A (1 0 0)-oriented surface of Ru2Ni3Al5 in Cmmm (thickness t = 8.1 Å) was studied in r²SCAN+rVV10, where its density of electronic states g(E) within roughly 0.2 eV on either side of the Fermi level equals 0.623 states/eV per atom.
A (0001)-oriented surface of Pd3AuBi2Sb6 in R-3 (thickness t = 3.7 Å) was studied in r²SCAN, where its density of electronic states g(E) within roughly 0.2 eV on either side of the Fermi level equals 0.348 states/eV per atom.
Within r²SCAN+SOC, the (001) surface of Mg8PdAu2 in Immm (6.2 Å film) (remark: doubtful) is found to have a density of electronic states g(E) within roughly 0.2 eV on either side of the Fermi level of 0.385 states/eV per atom.
Within GGA-PBEsol, a (10-11)-oriented surface of Mo3N2 in R-3m (thickness t = 4.9 Å) is found to have a density of electronic states g(E) within roughly 0.2 eV on either side of the Fermi level of 0.557 states/eV per atom.
A (10-10)-oriented surface of Hf6VAs2 in P-62m (thickness t = 12.7 Å) was studied in HISS, where its density of electronic states g(E) within roughly 0.2 eV on either side of the Fermi level equals 0.544 states/eV per atom.
Within v2-sregTM, LaIrAuGa2 in P4/nmm is found to have a density of electronic states g(E) within roughly 0.2 eV on either side of the Fermi level of 0.710 states/eV per atom.
A (11-20)-oriented surface of Zr2AlN in R-3m (thickness t = 6.4 Å) was studied in optPBE-vdW, where its density of electronic states g(E) within roughly 0.2 eV on either side of the Fermi level equals 0.631 states/eV per atom.
A (1 1 0)-oriented surface of Au5Cu in P4/mmm (thickness t = 4.0 Å) was studied in r²SCAN+SOC, where its density of electronic states g(E) within roughly 0.2 eV on either side of the Fermi level equals 0.335 states/eV per atom.
Within GGA-PBEsol, a (0 0 1)-oriented surface of Au2Al in I4_1/amd (thickness t = 22.8 Å) is found to have a density of electronic states g(E) within roughly 0.2 eV on either side of the Fermi level of 0.310 states/eV per atom.
A (1 0 0)-oriented surface of ordered Sn0.25Ge0.75 in P2/m (H-capped slab of thickness 20.5 Å) was studied in WC, where its density of electronic states g(E) within roughly 0.2 eV on either side of the Fermi level equals 0.030 states/eV per atom.
A (0 0 1)-oriented surface of tetragonal cesium superoxide in I4/mmm (thickness t = 10.7 Å) was studied in rev-vdW-DF2, where its density of electronic states g(E) within roughly 0.2 eV on either side of the Fermi level equals 2.425 states/eV per atom.
TiSTe in R-3m was studied in r²SCAN+D3(BJ), where its density of electronic states g(E) within roughly 0.2 eV on either side of the Fermi level equals 0.366 states/eV per atom.
A (10-10)-oriented surface of Li2IrSi3 in P6_3/mmc (thickness t = 12.9 Å) was studied in GGA-PBEsol, where its density of electronic states g(E) within roughly 0.2 eV on either side of the Fermi level equals 0.267 states/eV per atom.
Within GGA-PBEsol, the (10-10) surface of Mg2RhSi in P63/mmc (3.6 Å film) (remark: doubtful) is found to have a density of electronic states g(E) within roughly 0.2 eV on either side of the Fermi level of 0.377 states/eV per atom.
A (1 0 0)-oriented surface of HfCuGe2 in P4/nmm (thickness t = 3.8 Å) was studied in r²SCAN, where its density of electronic states g(E) within roughly 0.2 eV on either side of the Fermi level equals 0.413 states/eV per atom.
Within GGA-PBEsol, the (001) surface of VNbO4 in C2/m (12.5 Å film) is found to have a density of electronic states g(E) within roughly 0.2 eV on either side of the Fermi level of 0.573 states/eV per atom, a spin polarization near EF of 94.35 % and a largest on-site spin moment of 1.450 Bohr magnetons.
Within GGA-PBEsol, VGaO3 in Cmcm (remark: not the ground state) is found to have a density of electronic states g(E) within roughly 0.2 eV on either side of the Fermi level of 0.297 states/eV per atom, a spin polarization near EF of 99.16 % and a largest on-site spin moment of 1.644 Bohr magnetons.
Within r²SCAN, a (1 0 1)-oriented surface of Ca3Ag2Zn in P4/mmm (thickness t = 13.8 Å) is found to have a density of electronic states g(E) within roughly 0.2 eV on either side of the Fermi level of 0.620 states/eV per atom.
A (0 0 1)-oriented surface of La4Zn2O in I4/mmm (thickness t = 14.6 Å) was studied in HSE12, where its density of electronic states g(E) within roughly 0.2 eV on either side of the Fermi level equals 0.593 states/eV per atom.
Within vdW-DF3-opt2, a (0 1 0)-oriented surface of Y3Cu4Zn2 in C2/m (thickness t = 4.3 Å) is found to have a density of electronic states g(E) within roughly 0.2 eV on either side of the Fermi level of 0.821 states/eV per atom.
A (1 1 0)-oriented surface of TiMoC in I4_1md (thickness t = 6.0 Å) was studied in r²SCAN+SOC, where its density of electronic states g(E) within roughly 0.2 eV on either side of the Fermi level equals 0.539 states/eV per atom.
An atomically thin sheet of Zr2TiTe6 in C2/m (thickness 1 layer) was studied in r²SCAN+D3(BJ), where its density of electronic states g(E) within roughly 0.2 eV on either side of the Fermi level equals 0.304 states/eV per atom.
Within HSE, a (0 0 1)-oriented surface of Ti3Ga2N in P4_132 (thickness t = 5.1 Å) is found to have a density of electronic states g(E) within roughly 0.2 eV on either side of the Fermi level of 0.455 states/eV per atom.
A (1 1 0)-oriented surface of Co4ZnAl5 in P4/mmm (thickness t = 6.0 Å) was studied in vdW-DF, where its density of electronic states g(E) within roughly 0.2 eV on either side of the Fermi level equals 0.748 states/eV per atom.
A (3 1 1)-oriented surface of L12 TaIr3 (thickness t = 7.0 Å) was studied in r²SCAN+SOC, where its density of electronic states g(E) within roughly 0.2 eV on either side of the Fermi level equals 0.860 states/eV per atom.
Within r²SCAN, the (100) surface of RbK2PtO4 in I-4m2 (12.7 Å film) is found to have a density of electronic states g(E) within roughly 0.2 eV on either side of the Fermi level of 1.460 states/eV per atom.
Within GGA-PBEsol, a (10-10)-oriented surface of Y3Pd2Ga3Ge in P-62m (thickness t = 19.1 Å) is found to have a density of electronic states g(E) within roughly 0.2 eV on either side of the Fermi level of 0.452 states/eV per atom.
A (1 0 0)-oriented surface of NpAl4 in Imma (thickness t = 4.4 Å) was studied in SOGGA (remark: not the ground state; doubtful), where its density of electronic states g(E) within roughly 0.2 eV on either side of the Fermi level equals 1.999 states/eV per atom and its spin polarization near EF equals 63.08 %.
A (0 1 0)-oriented surface of ScPt2Si in Cmcm (thickness t = 9.8 Å) was studied in GGA-PBEsol, where its density of electronic states g(E) within roughly 0.2 eV on either side of the Fermi level equals 0.326 states/eV per atom.
Within HSE, a (10-10)-oriented surface of SrNiSi2 in R-3m (thickness t = 4.5 Å) (remark: doubtful) is found to have a density of electronic states g(E) within roughly 0.2 eV on either side of the Fermi level of 0.339 states/eV per atom.
Within HISS, a (1 0 1)-oriented surface of Ba2La4As3N2 in I4/mmm (thickness t = 14.3 Å) is found to have a density of electronic states g(E) within roughly 0.2 eV on either side of the Fermi level of 0.280 states/eV per atom.
Within r²SCAN+D3(BJ), a sheet of NbMo2S5Se in Cm (2 layers) is found to have a density of electronic states g(E) within roughly 0.2 eV on either side of the Fermi level of 0.319 states/eV per atom.